Calculated properties

We ran r2SCAN on interstitial titanium (Ti(i)) in zinc-blende silicon carbide (charge +4) and found that its Ti–C interatomic distance (4 closest C neighbours) is 1.93 Å, its k_stretch(Ti–C) for the 4 nearest C atoms is 17.8 eV/Å², its Ti–Si interatomic distance (6 closest Si neighbours) is 2.43 Å and its k_stretch(Ti–Si) for the 6 nearest Si atoms is 11.0 eV/Å².